First-principles data

Q: What does HSE06 give for Y_i in diamond cubic silicon (charge +1, spin 1, about C3v symmetry, nucleus: Si with 4 Si at 2.35 to 2.36 Å, 5.97 Å from the atom with the most spin, mean of 6 alike) (remark: the ground state is unsure; the isotropic part lacks core polarization)?
A: The smallest-magnitude principal value of the ²⁹Si hyperfine tensor is -5.77 MHz, the middle principal silicon-29 HFC value by magnitude is -5.84 MHz and the ²⁹Si A-tensor eigenvalue of greatest magnitude is -6.67 MHz.